Simulation summary

At the vdW-DF-cx level, the (001) surface of CoNi5 in P2/m (18.0 Å film) shows a total magnetic moment per atom of 0.82 Bohr magnetons per atom.
According to HSE06, Fe5Co3Pd2 in P4/mmm has a total magnetic moment per atom of 2.21 Bohr magnetons per atom.
At the rev-vdW-DF2 level, a (001) film of Cr2Rh5 (about 10 Å thick ({11-23} on the underlying hexagonal axes), with Au for the outermost Rh) (remark: doubtful) shows a total magnetic moment per atom of 0.15 Bohr magnetons per atom.
At the HSE03 level, Fe9Al7In5 in P1 shows a total magnetic moment per atom of 1.03 Bohr magnetons per atom.
According to MS-PBEl, a slab model of the (001) surface of WCr (about 12 Å thick, with vanadium in place of the outermost tungsten) (remark: doubtful) has a total magnetic moment per atom of 0.41 Bohr magnetons per atom.
At the r2SCAN level, the (110) surface of CoPt4Ni in P4/mmm (3.8 Å film) shows a total magnetic moment per atom of 0.84 Bohr magnetons per atom.
According to r2SCAN, ScCrO3 in Pnma (remark: not the ground state) has a total magnetic moment per atom of 0.60 Bohr magnetons per atom.
At the rVV10 level, MnS2 in P-3m1 shows a total magnetic moment per atom of 0.97 Bohr magnetons per atom.
According to HSE06, the (100) facet of PuTe2 in P4/nmm (10.9 Å thick layer) has a total magnetic moment per atom of 1.61 Bohr magnetons per atom.
According to PBEsol, the (101) surface of LaCoSb2 in P4/nmm (4.0 Å film) has a total magnetic moment per atom of 0.00 Bohr magnetons per atom.
According to HSE06, SrIr2O6 in P-31m has a total magnetic moment per atom of 0.44 Bohr magnetons per atom.
According to PBEsol, a slab model of the (100) surface of Fe2Pt2Ni5 (≈12-Å-thick layer, indices in the ordered crystal's lattice basis) has a total magnetic moment per atom of 1.09 Bohr magnetons per atom.